First-principles data

Calculations on the aqueous reaction H2O2 + Ge(OH)3(OGe(OH)3) → Ge(OH)3(OOH) + Ge(OH)4 (undissociated molecules at 1 mol/L in pure water, no explicit solvent) with LC-ωPBE-D3(BJ)/SMD//B3LYP-D4 (remark: checked against only a few measurements) yield a Gibbs free energy of reaction at 25 °C of 16.6 kJ mol⁻¹.
Calculations on an O atom (bonded to 1 In and 2 Ga at 1.85 to 2.18 Å) in amorphous InGaZnO4 of low density (5.53 g/cm³) (defect-free, quenched sample 4) with r²SCAN (remark: such values missed their lab check; a learned potential made the glass) yield a C_Q (e²qQ/h) of ¹⁷O of 5.15 MHz and an asymmetry parameter η of the electric field gradient tensor of 0.73.
With B2GP-PLYP-D3(BJ)//ωB97X-D3(BJ), we obtain for the gas-phase dissociative ionization e⁻ + SnMe2(OH) → SnMe(OH) + CH3⁺ + 2 e⁻ (remark: not checked against measurements) a 0 K thermochemical limit for the reaction of 10.94 eV.
Calculations on a Si-site vacancy complexed with antisite O on the N sublattice in sinoite (disilicon dinitride oxide) (charge 0, spin 1/2, about C1 symmetry, nucleus: Si with 1 O at 1.61 Å and 3 N at 1.69 to 1.79 Å, 2.51 Å from the atom with the most spin) with HSE (remark: the isotropic part lacks core polarization) yield a ²⁹Si isotropic hf coupling (A_xx + A_yy + A_zz)/3 of -13.2 MHz and an anisotropic part b of the silicon-29 hyperfine interaction (where A∥ = a + 2b) of -1.82 MHz.
Calculations on Ru(C2H5)(CO)2* → Ru(C2H5)(CO)* + CO* on Ru(0001) with harmonic transition-state theory on optB88-vdW//rev-vdW-DF2 (remark: the same calculation in rev-vdW-DF2 missed its lab check on barriers) yield a log10 of the rate constant of the forward reaction in s⁻¹ at 200 °C of 10.3, a log10 of the rate constant of the forward reaction in s⁻¹ at 300 °C of 10.7, a log10 of the rate constant of the forward reaction in s⁻¹ at 400 °C of 11.0 and a log10 of the reverse rate constant in s⁻¹ at 300 °C, per site at unit coverages of 10.0.
With RPBE, we obtain for near-interface Si dangling bond (back bonds: 2 N, 1 O) in Si2N2O on Si(001) (3.5 Å into the amorphous Si2N2O from interface 1, total charge 0, reaction: Si• + H2O → Si-OH + H) (remark: one path at one site in one model; the released atom ends up bonded, not free; not checked against measurements) an activation energy of the forward reaction of 1.11 eV, a barrier height for the reverse reaction of 1.16 eV and a reaction energy ΔE_r (E_FS − E_IS) of -0.05 eV.
Calculations on the reaction Mo(CH3C(CH2)(CH3)N)((CH3)3CN)(N(CH3)2)2* → Mo((CH3)3CN)(N(CH3)2)2* + CH3C(CH2)(CH3)N* on Si-terminated hexagonal MoSi2(10-11) with harmonic transition-state theory on optB88-vdW//rev-vdW-DF2 (remark: the same calculation in rev-vdW-DF2 missed its lab check on barriers; the saddle has no imaginary mode on a rigid slab; the barrier may be too low, as DFT didn't follow the whole path) yield a log10 of the rate constant of the forward reaction in s⁻¹ at 200 °C of 5.4, a log10 of the rate constant of the forward reaction in s⁻¹ at 300 °C of 7.0, a log10 of the rate constant of the forward reaction in s⁻¹ at 400 °C of 8.1 and a log10 of the reverse rate constant in s⁻¹ at 300 °C, per site at unit coverages of 0.7.
Calculations on Mo(PF3)2 → Mo(PF3) + PF3 (gas phase) with PBE0-D3(BJ)//ωB97X-D3(BJ) (remark: not checked against measurements; a ground state's spin is unsure) yield a bond dissociation energy (BDE) at 0 K of 1.57 eV.
With r²SCAN+rVV10//rev-vdW-DF2, we obtain for CH2C adsorbed on Al-terminated θ-CuAl2(001) (remark: the same calculation in rev-vdW-DF2 missed its lab check) a ΔE_f [CH4(g)/H2(g) reference] of 2.50 eV.
Calculations on an isolated system of one neutral nickel atom and one neutral arsenic atom (lowest-energy state found, separate α and β spatial orbitals) with scalar-relativistic Hartree-Fock (remark: unlike r2SCAN's) yield a net number of unpaired electrons at 0.4 Å of 1, a net number of unpaired electrons at 1.4 Å of 3, a net number of unpaired electrons at 1.5 Å of 3, a net number of unpaired electrons at 1.6 Å of 3, a net number of unpaired electrons at 1.8 Å of 3 and a net number of unpaired electrons at 2 Å of 5.
Calculations on benzaldehyde adsorbed on amorphous Si3N4 with 4.3 NH2 and 4.3 NH per 100 Å² of surface (supercell area of 1.16 nm²) with HSE06-D3(BJ)//r²SCAN+rVV10 (remark: not checked against measurements; one patch of a glass that a learned potential made; the slab has a lower form) yield an energy change on adsorption of the intact molecule (negative if bound) of -0.89 eV.
Calculations on an O atom (bonded to 3 Ga; 2.43 Å from the defect) at an O vacancy holding two H (charge 0; as two H on metals; the missing O was bonded to 4 Ga; nearest metals Ga at 1.8 Å, Ga at 2.1 Å, Ga at 2.2 Å, Ga at 2.3 Å and Ga at 3.2 Å) in Ga2O3 in the amorphous state with LAK on r²SCAN geometries (remark: such values missed their lab check; a learned potential made the glass) yield a C_Q (e²qQ/h) of ¹⁷O of 7.13 MHz.